Calculated properties

| Compound | Space group | Case | Functional | Nucleus-to-nucleus film thickness excluding hydrogen atoms [Å] | Minimum interatomic distance excluding H atoms [Å] |
|---|---|---|---|---|---|
| 4H-Ge | P63/mmc | (10-11) surface, 4.2 Å film, hydrogen-capped | PBEsol | 3.881 | 2.431 |
| SiGe | P4122 | (001) surface, 12.5 Å film, hydrogen-capped | PBEsol | 11.09 | 2.330 |